First-principles data

Within B2GP-PLYP-D3(BJ)//ωB97X-D3(BJ), the gas-phase dissociative ionization e⁻ + Y(OH)(OEt)2 → Y(OEt)2 + OH⁺ + 2 e⁻ (remark: not checked against measurements) is found to have a 0 K thermochemical threshold energy of 18.14 eV.
dissociative electron attachment to Pt(NH₂)(acetylacetonate) in the gas phase, giving Pt(NH₂) + the acetylacetonate anion (acac: acetylacetonato) was studied in PBE0-D3(BJ)//ωB97X-D3(BJ) (remark: not checked against measurements), where its 0 K thermochemical threshold energy equals 0.84 eV.
Within ωB97M-V//ωB97X-D3(BJ), gas-phase electron-impact dissociative ionization of WCl₅·THF to WCl₅⁺ + neutral THF, with 2 electrons outgoing (thf: tetrahydrofuran) (remark: not checked against measurements; far from the other functionals) is found to have a 0 K thermochemical threshold energy of 9.92 eV.
the MgCl + rearranged NiPr₂⁺ + 2e⁻ channel in the electron ionization of gas-phase MgCl(NiPr₂) was studied in PBE0-D3(BJ)//ωB97X-D3(BJ) (remark: not checked against measurements), where its 0 K thermochemical threshold energy equals 7.53 eV.
the gas-phase dissociative ionization e⁻ + BCpMe2 → BMe2⁺ + Cp + 2 e⁻ was studied in ωB97M-V//ωB97X-D3(BJ) (remark: not checked against measurements), where its 0 K thermochemical threshold energy equals 9.55 eV.
the gas-phase dissociative electron attachment e⁻ + Pt(CO)3(CNMe) → Pt(CO)3⁻ + CNMe (CNMe: methyl isocyanide) was studied in ωB97M-V//ωB97X-D3(BJ) (remark: not checked against measurements), where its 0 K thermochemical threshold energy equals -0.34 eV.
Within r2SCAN-D4//ωB97X-D3(BJ), the gas-phase dissociative ionization e⁻ + W(C2Me2)(CO)5 → W(CO)5⁺ + MeC≡CMe + 2 e⁻ (C2Me2: 2-butyne) (remark: not checked against measurements) is found to have a 0 K thermochemical threshold energy of 9.88 eV.
the gas-phase dissociative electron attachment e⁻ + ScEt2(OH) → ScEt2 + OH⁻ was studied in r2SCAN-D4//ωB97X-D3(BJ) (remark: not checked against measurements), where its 0 K thermochemical threshold energy equals 4.00 eV.
the gas-phase dissociative ionization e⁻ + SiF3(hmds) → SiF2(hmds)⁺ (rearranged) + F + 2 e⁻ (hmds: bis(trimethylsilyl)amido) was studied in B2GP-PLYP-D3(BJ)//ωB97X-D3(BJ) (remark: not checked against measurements), where its 0 K thermochemical threshold energy equals 12.33 eV.
Within PBE0-D3(BJ)//ωB97X-D3(BJ), the gas-phase dissociative ionization e⁻ + Pd(MeCp)(allyl) → Pd(allyl)⁺ + MeCp + 2 e⁻ (remark: not checked against measurements) is found to have a 0 K thermochemical threshold energy of 9.39 eV.
Within CCSD(T)//ωB97X-D3(BJ), the gas-phase dissociative ionization e⁻ + Ni(EtCp)H → NiH⁺ + EtCp + 2 e⁻ (remark: not checked against measurements) is found to have a 0 K thermochemical threshold energy of 11.74 eV.
the gas-phase ion-pair formation e⁻ + AlMe2(NC4H8) → AlMe2⁻ + NC4H8⁺ (rearranged) + e⁻ (ligand: pyrrolidino) was studied in ωB97M-V//ωB97X-D3(BJ) (remark: not checked against measurements), where its 0 K thermochemical threshold energy equals 8.37 eV.
the gas-phase dissociative electron attachment e⁻ + Cu(nacnac)(N2) → Cu(N2) + nacnac⁻ (nacnac: N,N'-dimethyl-2,4-pentanediiminato) was studied in r2SCAN-D4//ωB97X-D3(BJ) (remark: not checked against measurements; a ligand is only loosely held, with no true bond), where its 0 K thermochemical threshold energy equals 2.93 eV.
the gas-phase ion-pair formation e⁻ + GaMe(NMe2)2 → GaMe(NMe2)⁻ + NMe2⁺ (rearranged) + e⁻ was studied in r2SCAN-D4//ωB97X-D3(BJ) (remark: not checked against measurements), where its 0 K thermochemical threshold energy equals 7.73 eV.
the gas-phase dissociative ionization e⁻ + SbH2(OtBu) → SbH(OtBu) + H⁺ + 2 e⁻ was studied in PBE0-D3(BJ)//ωB97X-D3(BJ) (remark: not checked against measurements), where its 0 K thermochemical threshold energy equals 16.24 eV.
Within CCSD(T)//ωB97X-D3(BJ), the gas-phase dissociative electron attachment e⁻ + MoO2(OiPr) → MoO2 + OiPr⁻ (remark: not checked against measurements; some of this molecule's thresholds have a large triples correction) is found to have a 0 K thermochemical threshold energy of 2.88 eV.
Within CCSD(T)//ωB97X-D3(BJ), the gas-phase dissociative electron attachment e⁻ + YCl3(OMe2) → YCl2(OMe2)⁻ (as loosely held pieces) + Cl (remark: not checked against measurements) is found to have a 0 K thermochemical threshold energy of 4.97 eV.
Within ωB97M-V//ωB97X-D3(BJ), the gas-phase dissociative ionization e⁻ + Cu(acac)(PMe3) → Cu(PMe3)⁺ + acac + 2 e⁻ (acac: acetylacetonato) (remark: not checked against measurements) is found to have a 0 K thermochemical threshold energy of 9.38 eV.
the gas-phase ion-pair formation e⁻ + B(NMe2) → B⁻ + NMe2⁺ (rearranged) + e⁻ was studied in PBE0-D3(BJ)//ωB97X-D3(BJ) (remark: not checked against measurements), where its 0 K thermochemical threshold energy equals 10.53 eV.
the gas-phase ion-pair formation e⁻ + BCpMe2 → BCpMe⁺ + CH3⁻ + e⁻ was studied in r2SCAN-D4//ωB97X-D3(BJ) (remark: not checked against measurements), where its 0 K thermochemical threshold energy equals 8.52 eV.
the gas-phase dissociative electron attachment e⁻ + BMe2(dmae) → BMe(dmae) + CH3⁻ (dmae: 2-dimethylaminoethoxo) was studied in ωB97M-V//ωB97X-D3(BJ) (remark: not checked against measurements), where its 0 K thermochemical threshold energy equals 4.15 eV.
the gas-phase ion-pair formation e⁻ + W(CO)4(NMe3) → W(CO)3(NMe3)⁻ + CO⁺ + e⁻ was studied in ωB97M-V//ωB97X-D3(BJ) (remark: not checked against measurements), where its 0 K thermochemical threshold energy equals 15.17 eV.
Within ωB97M-V//ωB97X-D3(BJ), the gas-phase ion-pair formation e⁻ + Ge(NH2)(dmamp) → Ge(NH2)⁻ + dmamp⁺ (rearranged) + e⁻ (dmamp: 1-dimethylamino-2-methyl-2-propoxo) (remark: not checked against measurements) is found to have a 0 K thermochemical threshold energy of 8.62 eV.
the gas-phase ion-pair formation e⁻ + Sc(vinyl)3 → Sc(vinyl)2⁺ + C2H3⁻ + e⁻ was studied in r2SCAN-D4//ωB97X-D3(BJ) (remark: not checked against measurements), where its 0 K thermochemical threshold energy equals 8.42 eV.
the gas-phase ion-pair formation e⁻ + SbMe2(tBu) → SbMe2⁻ + tBu⁺ + e⁻ was studied in ωB97M-V//ωB97X-D3(BJ) (remark: not checked against measurements), where its 0 K thermochemical threshold energy equals 7.93 eV.
Within CCSD(T)//ωB97X-D3(BJ), the gas-phase dissociative electron attachment e⁻ + MgCl(OSiMe3) → MgCl + OSiMe3⁻ (remark: not checked against measurements) is found to have a 0 K thermochemical threshold energy of 2.06 eV.
the gas-phase dissociative ionization e⁻ + Cu(nacnac)(C2H4) → Cu(C2H4) + nacnac⁺ (rearranged) + 2 e⁻ (nacnac: N,N'-dimethyl-2,4-pentanediiminato) was studied in B2GP-PLYP-D3(BJ)//ωB97X-D3(BJ) (remark: not checked against measurements), where its 0 K thermochemical threshold energy equals 9.36 eV.
the gas-phase dissociative ionization e⁻ + S(NHMe)(NEtMe) → S(NEtMe)⁺ + NHMe + 2 e⁻ was studied in r2SCAN-D4//ωB97X-D3(BJ) (remark: not checked against measurements), where its 0 K thermochemical threshold energy equals 9.61 eV.
the gas-phase ion-pair formation e⁻ + ScCp2H → ScCp2⁺ + H⁻ + e⁻ was studied in PBE0-D3(BJ)//ωB97X-D3(BJ) (remark: not checked against measurements), where its 0 K thermochemical threshold energy equals 7.30 eV.
the gas-phase ion-pair formation e⁻ + SnEt2Cl2 → SnEtCl2⁻ + C2H5⁺ + e⁻ was studied in CCSD(T)//ωB97X-D3(BJ) (remark: not checked against measurements), where its 0 K thermochemical threshold energy equals 7.76 eV.
Within B2GP-PLYP-D3(BJ)//ωB97X-D3(BJ), the gas-phase dissociative ionization e⁻ + TiCl3(dmp) → TiCl3⁺ + dmp + 2 e⁻ (dmp: 3-dimethylaminopropyl) (remark: not checked against measurements) is found to have a 0 K thermochemical threshold energy of 11.76 eV.
the gas-phase dissociative ionization e⁻ + Hf(NMe2)3(SMe) → Hf(NMe2)3⁺ + SMe + 2 e⁻ was studied in B2GP-PLYP-D3(BJ)//ωB97X-D3(BJ) (remark: not checked against measurements), where its 0 K thermochemical threshold energy equals 9.35 eV.